- As4Te3 [R-3m, #166]: LDA (remark: doubtful: it includes the strain energy of another functional's geometry) formation energy from the elements 0.02 eV/atom
- Sn3PbO8 [Pm, #6], (001) plane strained biaxially by +2%: revTPSS strong-absorption onset (α = 10 μm⁻¹) 2.121 eV, reflectance R at λ = 589 nm 20.43 %, real part of the complex refractive index at 589 nm 2.552, Im(ñ) at 589 nm 0.460, real part of the complex refractive index at 193 nm 2.095, Im(ñ) at 193 nm 0.528
- TiRuCu [Cmcm, #63]: r²SCAN formation energy from the elements -0.39 eV/atom
- PbSnSe2 [Amm2, #38]: rVV10 direction-averaged hole mass mh (harmonic mean) 0.171 m₀
- PoCl2 [P4/mmm, #123], starting from the P4/mmm structure: LDA formation energy from the elements -0.44 eV/atom
- CsHgAlP2 [C2/m, #12]: PET-MAD-S 1.6 (machine-learned potential) bulk modulus B 26 GPa
- Pb3Y2MoO9 [P-3m1, #164]: revTPSS direction-averaged hole mass mh (harmonic mean) 1.781 m₀
- V2InO6 [C2/m], +0.75% biaxial strain in the (001) plane: PBEsol+DMFT largest screened d-shell local moment in the paramagnetic phase 0.428 μB, max. d-shell μ_inst 1.493 μB, quasi-particle mass in units of the bare band mass 1.683
- ordered ZrSTe0.5Se0.5 [Pmc21, #26]: rev-vdW-DF2 formation energy from the elements -1.40 eV/atom
- ordered AgBS0.5Se1.5 [P1, #1], 42% unlike-species pairs, P1 ordering: LDA (remark: doubtful: it includes the strain energy of another functional's geometry) energy per atom referenced to the C2-ordered phase with 50% unlike pairs 2.557 meV/atom
- Be2Zn3Se3Te2 [R3m, #160]: SevenNet-0 (machine-learned potential) formation energy from the elements -0.59 eV/atom
- SrN6 [P21/m, #11], +1.5% [100] uniaxial strain: vdW-DF3-opt2 calculated smallest direct gap 3.888 eV
- Cd2SeTe [P3m1], +3% biaxial strain in the (11-20) plane: AK13 calculated energy gap 1.20 eV
- Co3PtAl4 [Pmmm, #47]: GGA-PBEsol lowest zone-center optical phonon frequency (negative if imaginary) 119.2 1/cm
- LaAlTa2O8 [I-4, #82]: SevenNet-l3i5 (machine-learned potential) volume 11.9 Å3/atom
- Cu2CdGeTe4 [I-42m], -1% uniaxial strain along [001]: optB88-vdW calculated energy gap 0.00 eV
- K2ZrI4Br2 [I4/m, #87]: r²SCAN (remark: doubtful) electron effective mass 1.36 m₀
- VPt7 [Fm-3m, #225]: r²SCAN elastic stiffness constant C44 91.83 GPa, maximum spin magnetic moment on a single atom 1.963 μB, ν_VRH 0.364, polycrystalline P-wave velocity 4.302 km s⁻¹, aggregate shear-wave velocity VS 1.989 km s⁻¹, Debye temperature (elastic) 269.5 K
- SrAl2ZrO6 [R32, #155]: PBE0-1/3 calculated energy gap 6.60 eV
- Hf3PtSe8 [P1, #1]: r2SCAN+D3(BJ) volume 24.3 Å3/atom
- Si2CGe [Pmc21, #26], biaxially strained by -1.5% in the (100) plane, cell otherwise fixed: HSE calculated energy gap 0.00 eV
- beta-Cr2N [P-31m], +3% uniaxial strain along [1-100], other dimensions held: WC calculated energy gap 0.00 eV [experimental value: unstrained Cr2N (P-31m): band gap 0 eV (metallic, no gap)]
- ZrV2S4 [Cm, #8]: GGA-PBEsol volume 16.6 Å3/atom
- ordered PbS0.2Se0.4Te0.4 [R3m, #160]: r²SCAN formation energy from the elements -0.60 eV/atom
- C22H14N2 [P21/c, #14], under 1 GPa: HSE06+D3(BJ) (remark: without LO-TO splitting) highest Γ-point phonon frequency 3608 1/cm
- ordered In0.6Al0.4P0.6Sb0.4 [Imm2, #44]: HSE calculated smallest direct gap 1.162 eV, optical transition energy (median) 4.451 eV
- CaMnIrGe2 [I-4m2, #119]: BEEF-vdW formation energy from the elements -0.50 eV/atom
- SrMg3PbN4 [P1, #1], 46% unlike-species pairs, P1 ordering: GGA-PBEsol (remark: doubtful: it relaxed to a cell whose proportions differ from the given one's by over 8%) volume 14.6 Å3/atom
- Hf3Zr3CoBi2 [P-62m, #189]: r²SCAN average DOS within approximately ±0.2 eV of the Fermi level 0.670 states/eV per atom
- Fe5RhCu2 [I4/mmm, #139]: GGA-PBEsol net spin moment 1.70 Bohr magnetons per atom
- ordered FeS0.5Te0.125Se0.375 [I4mm, #107], under uniaxial strain of +3.6% in the [100] direction, other dimensions fixed: rev-vdW-DF2 average DOS within approximately ±0.4 eV of the Fermi level 0.780 states/eV per atom, strain energy per atom 7.884 meV/atom, applied uniaxial stress (σ > 0 for tension) 4.369 GPa
- C18H16N2O4 [P-1, #2]: PBEsol+D3(BJ) (remark: doubtful) electron effective mass 3.02 m₀